## melt-quenched amorphous Zr₀.₆₃Ti₀.₃₂Ni₀.₀₅
r2SCAN meta-GGA results
remark: a learned potential made the glass; the density missed its lab check
modulus of elasticity in tension: 60.918 GPa
mean coordination by solid-angle shells: 12.096
mean bond length by solid-angle shells: 3.074 Å

## Ag2CdSnSeS3 in Cm, S vacancy, site 4b at 0.37 0.26 0.24
DD-RSH-CAM results
remark: further charges may be stable
trap level Et − Ev (0/+2): 0.46 eV
trap depth Ec − Et (0/+2): 1.03 eV

## manganese(III) sulphate in R-3, No. 148, absolute temperature 300 K
r2SCAN+U results
a-axis lattice thermal conductivity: 2.3 W/(m·K)
lattice thermal conductivity along the b axis: 2.3 W/(m·K)
κph ∥ c: 1.9 W/(m·K)

## CrIrBr₆ (chromium iridium bromide) in C2, No. 5, 193Ir Mössbauer spectrum
r2SCAN+rVV10 results
Mössbauer quadrupole splitting of iridium: 0.15 mm/s
main component Vzz of the EFG tensor at Ir: 0.93 ×10²¹ V/m²
iridium electric field gradient (EFG) asymmetry parameter: 0.46

## I-42d SiO2(101) on P41212 TeO2(101)
r2SCAN+rVV10 results
work of separation: 1.08 J/m²
dipole potential step across the interface: 0.69 eV

## AgAuCl2 in C2/m, 197Au Mössbauer spectrum
r2SCAN+rVV10 results
Mössbauer quadrupole splitting of gold: -3.89 mm/s
main component Vzz of the EFG tensor at Au: -36.6 ×10²¹ V/m²
gold electric field gradient (EFG) asymmetry parameter: 0.06

## Y-Ir-Cu compound Y₂IrCu in P2₁/m, No. 11, 193Ir Mössbauer spectrum
r2SCAN meta-GGA results
Mössbauer quadrupole splitting of iridium: 1.98 mm/s
main component Vzz of the EFG tensor at Ir: 12.8 ×10²¹ V/m²
iridium electric field gradient (EFG) asymmetry parameter: 0.03

## FePt (101)/FeSe₂ (010)
r2SCAN+rVV10 with HSE06 band edges results
remark: this method failed a lab check: a barrier's change between two metals on one substrate
Ec − EF at the interface: 0.94 eV
EF − Ev at the interface: 0.62 eV

## LiO3 in Imm2
r2SCAN meta-GGA results
vibrational entropy at 50 K: 4.0 J/(mol K)

## Sc-Ir-Pt compound Sc₂IrPt in P4/mmm, No. 123
r2SCAN meta-GGA results
Ir quadrupolar coupling magnitude: 145 MHz
highest-frequency Ir NQR line: 72.3 MHz
main component Vzz of the EFG tensor at Pt: 1.66 ×10²¹ V/m²
platinum electric field gradient (EFG) asymmetry parameter: 0.00

## glassy Sb₀.₃₈Se₀.₆₂
r2SCAN meta-GGA results
static relative permittivity εr: 22.031

## Li₂MgPaS₄ (lithium magnesium protactinium sulfide) in I-4m2, No. 119
r2SCAN meta-GGA results
formation enthalpy: -1.7 eV/atom

## AuSnSb₂ (gold tin antimonide) in Cmmm, No. 65
r2SCAN+rVV10 results
main component Vzz of the EFG tensor at Au: 10.8 ×10²¹ V/m²
gold electric field gradient (EFG) asymmetry parameter: 0.51
Au quadrupolar coupling magnitude: 143 MHz
highest-frequency Au NQR line: 74.5 MHz

## glassy O-Sn (33.3 at.% Sn, balance O), Ni replacing Sn, site-averaged
r2SCAN meta-GGA results
remark: the same calculation in HSE06 failed its lab check; a learned potential made the glass
trap level Et − Ev (-2/-1): 1.25 eV

## GeHg₂O₄ in Fddd, No. 70, Sb replacing Ge, chemical potentials set by the host's decomposition products
r2SCAN+rVV10 with HSE06 band edges results
formation energy for EF in the middle of the band gap: 0.74 eV

## Ti-Co-Zn compound Ti₅Co₆Zn in Immm, No. 71
r2SCAN + SOC results
magnetic anisotropy constant K: 0.016 MJ/m³
magnetocrystalline anisotropy (MCA): 0.0026 meV per magnetic atom
μ₀H_a: 0.14 T
magnetic hardness parameter κ: 0.48
upper bound on (BH)_max: 18 kJ/m³